Computed values

[r²SCAN+rVV10 shifted to the HSE06 gap] chalcopyrite zinc tin arsenide: RI at 589 nm (polarization ⊥ c) = 4.34, refractive index n in the crystallographic c direction at λ = 589 nm = 4.37
[DFT-r2SCAN] orthorhombic MnNpSe₃ in Cmcm, orthorhombic: average Bader charge of Mn = 1.19 e, average Bader charge of Np = 1.87 e, average Bader charge of Se = -1.02 e